DFT results

RPBE on rescaled r2SCAN geometries run on nickel monosilicide (NiSi) in Pnma, free-standing (001) slab, 0.84 nm thick,, 12 atomic layers thick, terminated on each side by Si 0.59 Å above the next Ni plane before relaxation, ordered top-side F adsorption at 5.9×10¹⁴ atoms/cm², [100] transport at 300 K (remark: not checked against measurements) finished: ballistic conductance per width (Fermi level shifted by -0.2 eV) = 4.22 G₀/nm, ballistic conductance per width (Fermi level shifted by -0.1 eV) = 4.78 G₀/nm, ballistic conductance per width (Fermi level shifted by +0.1 eV) = 3.70 G₀/nm, ballistic conductance per width (Fermi level shifted by +0.2 eV) = 4.11 G₀/nm
RPBE on rescaled r2SCAN geometries run on Ir in Fm-3m, free-standing 1.35 nm thick (100) film, 7 atomic layers, 300 K, current along [001] (remark: not checked against measurements) finished: ballistic conductance per width (Fermi level shifted by -0.2 eV) = 31.2 G₀/nm, ballistic conductance per width (Fermi level shifted by -0.1 eV) = 31.0 G₀/nm, ballistic conductance per width (Fermi level shifted by +0.1 eV) = 30.8 G₀/nm, ballistic conductance per width (Fermi level shifted by +0.2 eV) = 31.7 G₀/nm
PBEsol on rescaled r2SCAN geometries run on ruthenium aluminide (RuAl) in Pm-3m, free-standing (111) slab, 0.78 nm thick,, 9 atomic planes, Al termination on each side, ordered H adsorption on the top surface at 6.5 atoms nm⁻², [10-1] transport at 300 K (remark: not checked against measurements) finished: ballistic conductance per width (Fermi level shifted by -0.2 eV) = 7.26 G₀/nm, ballistic conductance per width (Fermi level shifted by -0.1 eV) = 7.30 G₀/nm, ballistic conductance per width (Fermi level shifted by +0.1 eV) = 6.16 G₀/nm, ballistic conductance per width (Fermi level shifted by +0.2 eV) = 6.38 G₀/nm
DFT-r2SCAN run on Cu in Fm-3m, free-standing 5.06 nm thick (110) film, 40 atomic layers, 300 K, current along [1-10] (remark: not checked against measurements) finished: ballistic conductance per width = 75.9 G₀/nm, ballistic conductance per cross-sectional area = 1.16 ×10¹⁵ S/m², ratio to the bulk's ballistic conductance per area = 0.990, ratio to the bulk's conductivity (at the same constant relaxation time) = 0.930
RPBE on rescaled PBEsol geometries run on cobalt aluminide (CoAl) in Pm-3m, free-standing (110) slab, 1.2 nm thick,, 6 atomic layers thick, top surface covered by an ordered fluorine overlayer at 8.9 atoms nm⁻², T = 300 K, current ∥ [001] (remark: not checked against measurements) finished: ballistic conductance per width (Fermi level shifted by -0.2 eV) = 11.7 G₀/nm, ballistic conductance per width (Fermi level shifted by -0.1 eV) = 10.7 G₀/nm, ballistic conductance per width (Fermi level shifted by +0.1 eV) = 7.68 G₀/nm, ballistic conductance per width (Fermi level shifted by +0.2 eV) = 7.02 G₀/nm
PBEsol on rescaled r2SCAN geometries run on gold (Au) in Fm-3m, free-standing (111) slab, 3.1 nm thick,, d = 13 ML, current parallel to [1-21], T = 300 K (remark: not checked against measurements) finished: ballistic conductance per width (Fermi level shifted by -0.2 eV) = 32.8 G₀/nm, ballistic conductance per width (Fermi level shifted by -0.1 eV) = 33.2 G₀/nm, ballistic conductance per width (Fermi level shifted by +0.1 eV) = 33.9 G₀/nm, ballistic conductance per width (Fermi level shifted by +0.2 eV) = 34.2 G₀/nm
DFT-r2SCAN run on NbAs in I41md, free-standing 1.21 nm thick (100) film, 7 atomic layers, 300 K, current along [010] (remark: not checked against measurements; magnetic here, unlike the bulk, perhaps spuriously; functionals differ widely on its moments; very sensitive to the Fermi level) finished: ballistic conductance per width = 2.97 G₀/nm, ballistic conductance per cross-sectional area = 0.190 ×10¹⁵ S/m², ratio to the bulk's ballistic conductance per area = 3.76, ratio to the bulk's conductivity (at the same constant relaxation time) = 1.88, share of the ballistic conductance in the majority spin channel = 52 %
PBEsol + non-self-consistent spin-orbit coupling on rescaled r2SCAN geometries run on AlPt in P2₁3, free-standing (110) slab, 1.03 nm thick,, 18 atomic layers thick, Al outermost and Al/Pt second on each side, 0.65 Å apart before relaxation, current in the [1-10] direction at 300 K (remark: not checked against measurements) finished: ballistic conductance per width = 5.00 G₀/nm, ballistic conductance per cross-sectional area = 0.375 ×10¹⁵ S/m², ratio to the bulk's ballistic conductance per area = 1.88, ratio to the bulk's conductivity (at the same constant relaxation time) = 1.63
RPBE on rescaled r2SCAN geometries run on nickel disilicide (NiSi₂) in Fm-3m, free-standing (111) slab, 0.62 nm thick,, 6 atomic layers thick, terminated on each side by Si 0.78 Å above the next Ni plane before relaxation, ordered top-side Cl adsorption at 8×10¹⁴ atoms/cm², [1-21] transport at 300 K (remark: not checked against measurements) finished: ballistic conductance per width (Fermi level shifted by -0.2 eV) = 6.54 G₀/nm, ballistic conductance per width (Fermi level shifted by -0.1 eV) = 6.94 G₀/nm, ballistic conductance per width (Fermi level shifted by +0.1 eV) = 3.73 G₀/nm, ballistic conductance per width (Fermi level shifted by +0.2 eV) = 3.49 G₀/nm
DFT-r2SCAN run on aluminum (Al) in Fm-3m, free-standing (110) slab, 2.96 nm thick,, d = 21 ML, current parallel to [001], T = 300 K (remark: not checked against measurements) finished: ballistic conductance per width = 46.5 G₀/nm, ballistic conductance per cross-sectional area = 1.22 ×10¹⁵ S/m², ratio to the bulk's ballistic conductance per area = 0.824, ratio to the bulk's conductivity (at the same constant relaxation time) = 0.689
PBEsol on rescaled r2SCAN geometries run on MoP in P-6m2, free-standing 0.49 nm thick (11-20) film, 3 atomic layers, 300 K, current along [0001] (remark: not checked against measurements) finished: ballistic conductance per width (Fermi level shifted by -0.2 eV) = 2.51 G₀/nm, ballistic conductance per width (Fermi level shifted by -0.1 eV) = 1.61 G₀/nm, ballistic conductance per width (Fermi level shifted by +0.1 eV) = 2.48 G₀/nm, ballistic conductance per width (Fermi level shifted by +0.2 eV) = 2.64 G₀/nm
DFT-r2SCAN run on tungsten (W) in Im-3m, free-standing (111) slab, 0.73 nm thick,, d = 8 ML, current parallel to [1-21], T = 300 K (remark: not checked against measurements; magnetic here, unlike the bulk, perhaps spuriously; functionals differ widely on its moments) finished: ballistic conductance per width = 4.85 G₀/nm, ballistic conductance per cross-sectional area = 0.513 ×10¹⁵ S/m², ratio to the bulk's ballistic conductance per area = 0.621, ratio to the bulk's conductivity (at the same constant relaxation time) = 0.246, share of the ballistic conductance in the majority spin channel = 51 %